| Compound | Symmetry | Functional | V/N [A^3/atom] |
|---|---|---|---|
| double perovskite Ba2CoReO6 | - | r2SCAN+U | 13.3 |
| trigonal AlHSe | P3m1, #156 | r2SCAN+rVV10 | 21.2 |
| LiNi3O6 | R3 | r2SCAN+U | 8.9 |
| CsNaSn2Se5 | C2 | r2SCAN+rVV10 | 30.4 |